Computed values

## hexagonal LaMgPd (space group No. 189)
r2SCAN meta-GGA results
formation energy: -0.66 eV/atom

## RbLiBe2As2 (space group P-3m1)
r2SCAN meta-GGA results
mass density: 3.66 g/cm3
energy above the lowest-energy combination of other phases: 50 meV atom⁻¹
cohesive energy: 3.13 eV/atom

## tetragonal Li2WS4 (space group No. 112)
TASK results
calculated band gap: 2.83 eV

## monoclinic LiCu3S2 (space group No. 12), treated as non-magnetic
r2SCAN+rVV10 results
mass density: 4.72 g/cm3
cohesive energy: 3.87 eV/atom

## monoclinic NiO(OH) (space group No. 8)
a test of r2SCAN+U's magnetic order (no splitting calculated) results
average altermagnetic splitting ⟨ΔE⟩ from HSE06: 0.000 eV

## orthorhombic KIO2F2 (space group No. 29)
PBE0 results
calculated band gap: 6.75 eV

## cubic CaCoO2 (space group No. 227)
r2SCAN+U results
highest magnetic moment on any atom: 2.65 Bohr magnetons
saturation magnetic polarisation J_s: 0.76 T

## triclinic MoRe3O8 (space group No. 1)
r2SCAN meta-GGA results
mass density: 9.99 g/cm3
cohesive energy: 5.95 eV/atom
DOS at the Fermi level: 0.384 per eV per atom